tetragonal Ga3V in I4/mmm was studied in DFT-HSE06, where its energy of formation equals -0.23 eV per atom.

cubic HgRb2Te in Fm-3m was studied in PET-OMat-S+D3(BJ) (machine-learned potential), where its energy of formation equals -0.77 eV per atom.

orthorhombic ScGe2TaO6 in Amm2 was studied in DFT-r2SCAN, where its energy of formation equals -2.44 eV per atom.

hexagonal ZrAlSiN in P6_3mc was studied in DFT-r2SCAN, where its energy of formation equals -0.33 eV per atom.